Crystal, Case, Functional, Remark, Shortest bond length Hf-O [Å], Longest bond length Hf-O [Å], Bond length Hf-Cl (to the adsorbate) [Å]
clean monoclinic HfO₂(001) slab, "surface Hf atom (bonded to 6 O, and to Cl of the adsorbate; 1.0 Å below the adsorbate-free surface's top heavy atom) beside reacted Si2Cl6 (split into Cl4Si2 (on O) and 2 × Cl (on Hf)), surface concentration Γ = 0.95 nm⁻²", r²SCAN+rVV10, "the surface is metastable, as it has a lower form; other products may be lower", 1.96, 2.36, 2.54